crystal, case, functional, result
an intermediate of the gas-phase ligand exchange Hf(N(CH3)2)3Cp + BH3 → HfH(N(CH3)2)2Cp + BH2N(CH3)2, "singlet, with both the old and the new bonds", ωB97X-D3(BJ), hafnium–nitrogen distance for the bond that the reaction cleaves 2.32 angstrom; Mayer bond index of the Hf-N bond that the reaction cleaves 0.46; boron–hydrogen distance for the bond that the reaction cleaves 1.25 angstrom; Mayer bond index of the B-H bond that the reaction cleaves 0.75; Hf–H distance (bond formed in the reaction) 2.22 angstrom; Mayer bond index of the Hf-H bond that the reaction creates 0.20
"HfI4 + (CH3)3CNH2 → Hf((CH3)3CNH)I3 + HI (protonolysis, gas phase)", -, ωB97X-D3(BJ), d(Hf–N) of the new bond in the first product 1.98 angstrom; MBO(Hf–N) for the new bond in the first product 1.26; Hf Hirshfeld charge (first product) 0.49 e; newly formed H–I bond distance in product 2 1.61 angstrom; MBO(H–I) for the new bond in the second product 0.99